Simulation summary

Al3ZnAsTe4 (P1, triclinic) by r²SCANh → computed smallest direct gap 2.675 eV
Rb4ZnCdSiSn (Cm, monoclinic) by MACE-MPA-0 (machine-learned potential) → formation energy -0.1 eV per atom